First-principles data

When the reaction O-[C3H9Si]* + HfCl4 → O-HfCl3* + [C3H9Si]Cl at a full inhibitor layer of (dimethylamino)trimethylsilane (bound by SiMe3(NMe2) + H* → SiC3H9* + C2H7N; 3.4 per nm²) on amorphous TiO2 surface bearing 4.1 OH groups per nm² (in-plane cell area 1.46 nm²) is calculated with optB88-vdW//r2SCAN+rVV10 (remark: not checked against measurements; one patch of a glass that a learned potential made), the net reaction energy with reactants and products at infinite separation is -0.48 eV.
When the gas-phase dissociative electron attachment e⁻ + ZnMeCl → ZnMe + Cl⁻ is calculated with PBE0-D3(BJ)//ωB97X-D3(BJ) (remark: not checked against measurements), the reaction threshold energy from thermochemistry at 0 K is 1.10 eV.
We ran PBEsol + Boltzmann transport with a constant mean free path on MgZn2-type Na2Ba (geometry optimized at the r²SCAN level) (remark: not checked against measurements; a lower, magnetic state may exist) and found that its [ρ(B) − ρ(0)]/ρ(0) (orbital, B ⊥ J, mean of three axes, Bλ = 100 T nm) is 5.5 %, its [ρ(B) − ρ(0)]/ρ(0) (orbital, B ⊥ J, mean of three axes, Bλ = 1000 T nm) is 110 %, its longitudinal orbital MR (three-axis average, field × mean free path = 100 T nm) is 2.5 % and its longitudinal orbital MR (three-axis average, field × mean free path = 1000 T nm) is 28 %.
We ran rev-vdW-DF2//r2SCAN+rVV10 on the reaction Ru(chd)(CO)3 → C9H7O3Ru* + H* (by C-H scission; Ru(chd)(CO)3 = tricarbonyl(1,3-cyclohexadiene)ruthenium) at a full inhibitor layer of trimethoxy(propyl)silane (bound by Si(nPr)(OMe)3 → SiC6H15O3* + ½ H2; 1.9 per nm²) on bare Ru(0001) slab (in-plane cell area 1.57 nm²) (remark: not checked against measurements; no path to this product was searched; the inhibitors move aside, over an unknown barrier) and found that its ΔE, separated reactants → adsorbed products is -0.91 eV.
When interstitial Al in In4AsP3 (P-43m) (an ordered alloy, with the pure elements as reservoirs) is calculated with r2SCAN+rVV10 with HSE06 band edges (remark: a lower state may be missing; an unsure finite-size correction; not checked against measurements), the formation energy for EF in the middle of the band gap is 1.59 eV and the favoured charge state with the Fermi energy at the middle of the band gap is 3 e.
We ran ωB97M-V/C-PCM//B3LYP-D4 on the reaction of F⁻(aq) with the low-k SiOCH model cluster SiF3-CH3 that breaks the Si–C bond (1 further explicit water, etchant at 1 mol/L, associative path) (remark: this method missed its lab check; the change with temperature is unreliable; with so few waters the separated reactants lie too high, so the etchant seems too reactive) and found that its decadic logarithm of the Eyring–Polanyi rate per bond in s⁻¹ at 80 °C with etchant at 1 mol dm⁻³ is -6.6.
We ran r2SCAN+rVV10 on the reaction O-H* + Ru(tmm)(CO)3 → O-Ru(CO)3(tmm·H)* (Ru(tmm)(CO)3 = tricarbonyl(trimethylenemethane)ruthenium) at a full inhibitor layer of butyl(dimethylamino)dimethylsilane (bound by SiMe2(nBu)(NMe2) + H* → SiC6H15* + C2H7N; 2.1 per nm²) on amorphous SiO2 surface bearing 4.1 OH groups per nm² (in-plane cell area 1.45 nm²) (remark: not checked against measurements; one patch of a glass that a learned potential made; the slab has a lower form) and found that its ΔE, separated reactants → adsorbed products is 0.16 eV.
When a P atom occupying a N lattice site in beta-Si3N4 (charge 0, on the N site with 3 Si at 1.73 to 1.74 Å, atom: P with 3 Si at 2.09 to 2.10 Å, part of the defect) is calculated with r²SCAN, the ground-state Bader charge of P is -1.89 e.
When adsorbed S* on the (111) facet of cubic Ni (Fm-3m) (unreconstructed vicinal (557) surface, close-packed A-type steps (square microfacet), terrace width 12.0 Å, one S per 7.3 Å of step length, S at a mid-terrace fcc hollow site, bound to 3 terrace Ni atoms) is calculated with r2SCAN+rVV10 on rescaled PBEsol geometries, the S magnetic moment is 0.1 μB.
We ran HSE06 ΔSCF on r2SCAN+rVV10 geometries on a surface Hf atom (bonded to 6 O, and to Cl of the adsorbate; 3.2 Å below the adsorbate-free surface's top heavy atom) beside intact adsorbed TiCl4 on amorphous HfO2 bearing 6.7 OH groups per square nanometer (surface coverage 0.84 nm⁻²) (remark: its lab check passed, but had no case like this; one small patch, and a learned potential made the glass; its calibration, in a metal, may not carry over; a bond of the surface opens; less sure for a transition metal in a compound) and found that its hafnium 4f7/2 ionisation energy referred to the adsorbate-free surface's vacuum level after calibration against a single measured line is 21.30 eV.
We ran ωB97M-V//ωB97X-D3(BJ) on the gas-phase ion-pair formation e⁻ + Mo(CO)2(CNMe) → Mo(CO)2⁺ + CNMe⁻ (as loosely held pieces) + e⁻ (CNMe: methyl isocyanide) (remark: not checked against measurements; unsure, as CCSD(T) disagrees) and found that its reaction threshold energy from thermochemistry at 0 K is 9.16 eV.
When gaseous CoCl(C2H4) (name: chloro(ethylene)cobalt) is calculated with ωB97M-V//ωB97X-D3(BJ) (remark: not checked against measurements; spin-contaminated), the adiabatic electron affinity (AEA) is 0.84 eV.
When the reaction of [TeO(HO2)(OH)4]⁻ with H2O2 in water to give [TeO(HO2)2(OH)3]⁻ and H2O (ligand, in any protonation state: peroxide) is calculated with PBE0-D3(BJ)/SMD//B3LYP-D4 with 12 explicit outer waters (remark: not checked against measurements, and ωB97M-V/SMD's mean absolute error on binding constants is 1.8 log units), the decadic logarithm of Keq at 25 °C is 1.9.
When wz-Al0.67Sc0.33N with Si and compensating vacancies on 6.25% and 2.08% of the cation lattice sites, respectively (fully relaxed, one Al28Sc16Si3N48 SQS, uniform switching through the layered hexagonal (P6_3/mmc) structure) is calculated with LDA (remark: not checked against measurements), the energy barrier to polarisation reversal, ΔEb is 69.8 meV per formula unit, the energy of the polarization-reversed state with respect to the starting state, for a fixed dopant arrangement is -3.3 meV per formula unit and the switched charge density along c divided by two (Ps) is 110.9 μC/cm2.
We ran GGA-PBEsol on Zn-Zr co-doped h-BN-like AlN (4.17% Zn, 4.17% Zr of cation sites), constrained to be planar (zero external stress, random alloy modelled by one Al44Zn2Zr2N48 SQS) (remark: not checked against measurements) and found that its cell length a is 3.326 Å and its unit-cell parameter c is 4.197 Å.
We ran transition-state theory on RPBE//r2SCAN+rVV10 on the etch step *NbOCl + *Cl → NbOCl2(g) (the Nb is an adatom, and takes Cl from the terrace) on Nb(110) with 3.3×10¹⁴ Cl/cm² on its terrace (1.23 nm² slab cell) (remark: not checked against measurements; the products lie above the transition state) and found that its log10 of the rate coefficient for barrier crossing in s⁻¹ at 25 °C is 5.8, its log10 of the rate coefficient for barrier crossing in s⁻¹ at 250 °C is 8.9 and its log10 of the rate coefficient for barrier crossing in s⁻¹ at 600 °C is 10.5.
When the gas-phase electron–AlOCl collision process yielding the AlCl⁺ fragment ion, a neutral O atom and 2 free electrons is calculated with CCSD(T)//ωB97X-D3(BJ) (remark: not checked against measurements), the reaction threshold energy from thermochemistry at 0 K is 13.59 eV.
We ran r2SCAN+rVV10//rev-vdW-DF2 on the ring-opening step cyclo[CCCHCHCH]* → CCHCHCHC* on the Al-terminated Al3Ti(110) surface (remark: the same calculation in rev-vdW-DF2 missed its lab check) and found that its activation energy (Ea) relative to the adsorbed reactant state is 0.64 eV.
When an O atom (neighbours Ga at 1.87 Å (which has 4 O), Zn at 1.98 Å (4 O), Ga at 2.21 Å (4 O), Zn at 2.21 Å (4 O), Zn at 2.49 Å (5 O); 2.88 Å from the defect) at an O vacancy (charge +1; the missing O was bonded to 1 Ga and 2 Zn; nearest metals Zn at 1.8 Å, Ga at 1.8 Å, Ga at 2.8 Å, Zn at 2.9 Å and Zn at 3.4 Å) in amorphous In-Ga-Zn oxide (In:Ga:Zn = 1:3:6) is calculated with r²SCAN (remark: not checked against measurements; a learned potential made the glass; it may ionize in a larger cell; this form is never the stable one in HSE06), the ¹⁷O isotropic hfcc is -64.6 MHz, the principal ¹⁷O HFCC (smallest in magnitude) is -58.1 MHz, the intermediate-magnitude principal component of the oxygen-17 hyperfine interaction is -58.4 MHz and the largest-magnitude principal value of the ¹⁷O hyperfine tensor is -77.4 MHz.
We ran PBEsol (partly with r2SCAN force constants) + T-matrix and Boltzmann transport on Nb on In's site in bixbyite In2O3 (Ia-3) (C2-symmetric In site, charge +2, no free-carrier scattering, 1e20 defects/cm³) (remark: the same calculation in r2SCAN missed its lab check on dopants that give free carriers; the defect's scattering is probably a little low) and found that its κL at 200 K is 19.1 W/(m·K), its κL at 400 K is 8.63 W/(m·K) and its κL at 600 K is 5.83 W/(m·K).
When TaTe4 (P4/mcc) (r2SCAN structure) is calculated with r²SCAN (remark: without dispersion, so weakly bound layers or chains may lie too far apart), the (ρ₀λ)_a, constant mean free path is 69.7 ×10⁻¹⁶ Ω m², the c-axis ρ₀λ figure of merit in the constant-mean-free-path approximation is 23.3 ×10⁻¹⁶ Ω m² and the ρ·λ (constant-MFP model, with ρ taken as 3/Tr σ) is 41.9 ×10⁻¹⁶ Ω m².
We ran rev-vdW-DF2 on the reaction NiCp(NO)* → Ni(NO)* + (Cp)* on Al/Ni-terminated NiAl(110) (remark: this method missed its lab check) and found that its activation energy (Ea) relative to the adsorbed reactant state is 1.62 eV and its apparent activation energy relative to the gas-phase reactant is -0.48 eV.
We ran r²SCAN on an In atom (bonded to 6 O; 3.89 Å from the defect) at an O vacancy (charge +2; the missing O was bonded to 1 In, 1 Ga and 2 Zn; nearest metals Zn at 2.0 Å, Zn at 2.3 Å, In at 2.6 Å, Ga at 2.9 Å and Ga at 3.2 Å) in a-InGaZnO (In:Ga:Zn = 5:1:3) (remark: such values missed their lab check, which had only other elements; a learned potential made the glass; includes a lasting rearrangement of the glass) and found that its ¹¹⁵In quadrupolar coupling constant C_Q is -144 MHz and its quadrupolar asymmetry parameter ηQ is 0.86.
We ran HSE on N on O's site in amorphous In-Ga oxide (In:Ga = 1:5) (at an O site originally bonded to Ga at 1.87 Å, Ga at 1.89 Å, In at 2.13 Å) (remark: a learned potential made the glass; not checked against measurements, and a related check on crystals missed; a single hole may be bound too weakly; one site in one model) and found that its transition level ε(+/0) measured down from the CBM is 0.99 eV, its transition level ε(0/-) measured down from the CBM is 1.25 eV, its transition level ε(+/0) measured from the VBM is 2.05 eV and its transition level ε(0/-) measured from the VBM is 1.79 eV.